Calculated properties

Calculations on Al substituting for Ru at the coincidence interface of RuAl(110) with Ta-terminated WC-type TaN(0001) (one antisite atom per 1.51 nm², matched at 6:10 surface cells, rotated by 24.7°, TaN strained by 1.6% and -0.5%) with r2SCAN meta-GGA (remark: this method missed its lab check; an idealized interface, with no sites tried inside the TaN; the host has moments that may be an artifact; the conductor would break within itself first) yield a Rice–Wang change in the work of separation per antisite atom on the RuAl fracture surface (negative if embrittling) of -1.25 eV and a ΔW_sep/A, antisite atom on the RuAl fracture surface of -0.13 J m⁻².